First-principles data

We ran r2SCAN+D3(BJ)-ATM on Mo₅Ta (Cmmm, orthorhombic) and found that its DOS within ~0.2 eV of E_F is 0.470 states/eV per atom.

We ran DFT-r2SCAN on PbTa₂ (I4/mmm, tetragonal) and found that its DOS within ~0.2 eV of E_F is 0.364 states/eV per atom and its mean carrier speed at the Fermi energy is 5.571 10⁵ m/s.

When InGa2Zn (P4/mmm) (on the lattice of InGa2Sn) is calculated with OFR2, the DOS within ~0.2 eV of E_F is 0.469 states/eV per atom.

We ran HISS on GaAlY (P6̄m2, hexagonal) (cell parameters taken from YAlSi) and found that its DOS within ~0.2 eV of E_F is 0.358 states/eV per atom and its mean carrier speed at the Fermi energy is 7.168 10⁵ m/s.

We ran HSEsol on Zn₃RuFe₂ (P4/mmm, tetragonal) (cell parameters taken from Fe₂RuAl₃) (remark: doubtful: it relaxed to a cell whose proportions differ from the given one's by over 8%) and found that its DOS within ~0.2 eV of E_F is 0.316 states/eV per atom, its spin polarisation of the electronic states near the Fermi level is -34.33 % and its maximum site-projected spin moment is 3.167 Bohr magnetons.

We ran DFT-HSE06 on Mo₃NbTa₂ (P4/mmm, tetragonal) and found that its DOS within ~0.2 eV of E_F is 0.611 states/eV per atom.

When SnIn (P4/mmm, tetragonal) (external pressure of 3 GPa) is calculated with optB88-vdW, the DOS within ~0.2 eV of E_F is 0.525 states/eV per atom and the mean carrier speed at the Fermi energy is 11.04 10⁵ m/s.

When GaNi₂Mn (P4/mmm, tetragonal) is calculated with DFT-r2SCAN, the DOS within ~0.2 eV of E_F is 0.333 states/eV per atom, the mean carrier speed at the Fermi energy is 5.565 10⁵ m/s, the spin polarisation of the electronic states near the Fermi level is -19.79 % and the maximum site-projected spin moment is 3.736 Bohr magnetons. Experimentally, GaNi2Mn (Fm-3m) has an ordered moment of 2.27 μB (for Mn, 230 K, Mn on Mn site).

We ran DFT-HSE06 on NbO (Pm-3m) (-1% uniaxial strain along [111]) and found that its DOS within ~0.2 eV of E_F is 0.234 states/eV per atom, its energy difference ΔE with respect to the unstrained lattice is 1.417 meV atom⁻¹ and its uniaxial tensile stress (negative in compression) is -3.631 GPa.

When PbGe₇ (R3, rhombohedral) is calculated with DFT-PBEsol, the DOS within ~0.2 eV of E_F is 0.304 states/eV per atom, the G_VRH is 29.36 GPa, the polycrystalline Young's modulus (Hill) is 73.64 GPa, the C11 is 79.64 GPa, the C12 is 23.67 GPa and the C13 is 35.31 GPa.

We ran HSE12 on titanium monoselenide (P6̄m2, hexagonal) and found that its DOS within ~0.2 eV of E_F is 0.094 states/eV per atom.

We ran DFT-HSE06 on AgNiTi₂ (P4/mmm, tetragonal) (cell parameters taken from Sc₂NiAg) and found that its DOS within ~0.2 eV of E_F is 0.525 states/eV per atom, its spin polarisation of the electronic states near the Fermi level is 16.01 % and its maximum site-projected spin moment is 1.046 Bohr magnetons.

We ran DFT-r2SCAN on Zr₂HfLu (Cmmm, orthorhombic) and found that its DOS within ~0.2 eV of E_F is 1.420 states/eV per atom, its mean carrier speed at the Fermi energy is 3.504 10⁵ m/s, its orientationally averaged unscreened plasma frequency is 4.861 eV and its product of resistivity and electron mean free path, averaged over directions is 8.491 10⁻¹⁶ Ω m².

We ran DFT-r2SCAN on SiS₂F₅ (C2/m, monoclinic) and found that its DOS within ~0.2 eV of E_F is 0.152 states/eV per atom.

When TiRuIrGa (F-43m) is calculated with PBEsol+SOC, the DOS within ~0.2 eV of E_F is 0.125 states/eV per atom.

We ran DFT (LDA) on CoTiGe (P6̄2m, hexagonal) ([112̄0] axis strained uniaxially by -2.4%) and found that its DOS within ~0.2 eV of E_F is 0.844 states/eV per atom and its maximum site-projected spin moment is 0.002 Bohr magnetons.